Computed values

rev-vdW-DF2 run on AuTl2KO2 (Pnnm, No. 58) finished: density = 8.05 g/cm³, energy above competing phases = 68 meV/atom
r2SCAN+rVV10 run on LiSiN (P6_3mc, No. 186) finished: volume = 10.7 Å³/atom
r2SCAN+rVV10 run on CoAcBr (P-3m1, No. 164) finished: volume = 28.8 Å³/atom
DFT-r2SCAN run on V2NbSi (Ama2, No. 40) finished: density = 6.55 g/cm³, cohesive energy = 5.53 eV/atom, states at Fermi level = 0.94 per eV per atom
r2SCAN+rVV10 run on IrSBr5 (P-1) finished: density = 5.31 g/cm³, cohesive energy = 2.84 eV/atom
DFT-r2SCAN run on Al3Fe4Mn5 (C2/m, No. 12) finished: formation energy = -0.11 eV/atom
DFT-r2SCAN run on Co2Pt8As (P4/mmm) finished: density = 17.32 g/cm³, energy above competing phases = 57 meV/atom, cohesive energy = 5.37 eV/atom, states at Fermi level = 0.68 per eV per atom
DFT-r2SCAN run on CuFeO5As (C2/c, No. 15) finished: density = 4.82 g/cm³, energy above competing phases = 46 meV/atom, cohesive energy = 4.46 eV/atom
r2SCAN+rVV10 run on AgTlTe (P2_13, No. 198) finished: net magnetic moment = 0.00 μB/atom
DFT-r2SCAN run on Li3SbSe3 (R3c, No. 161) finished: formation energy = -1.01 eV/atom
r2SCAN+U run on TiCrO4 (Pmn2_1, No. 31) finished: formation energy = -2.66 eV/atom
DFT-PBE run on BaP2N4 (P6_322, No. 182) finished: volume = 13.5 Å³/atom
DFT-r2SCAN run on ReHgLiO4 (F-43m, No. 216) finished: density = 4.94 g/cm³, energy above competing phases = 59 meV/atom, cohesive energy = 4.64 eV/atom
r2SCAN+U run on V3Fe2MnO12 (Cc, No. 9) finished: formation energy = -2.07 eV/atom
DFT-r2SCAN run on Co5Fe2Ti (I4/mmm, No. 139) finished: density = 8.06 g/cm³, cohesive energy = 4.87 eV/atom, states at Fermi level = 0.543 per eV per atom
DFT-r2SCAN run on AlLi2NaF6 (R3, No. 146) finished: calculated least direct gap = 8.76 eV